First-principles data

tetragonal Cs2SrMnI5Br (I4mm, No. 107)
functional: HSE06
remark: doubtful: the cell and its end members may not have kept one structure
ΔE_mix vs. Fm-3m Cs2SrMnBr6 and Fm-3m Cs2SrMnI6: 2.514 meV per atom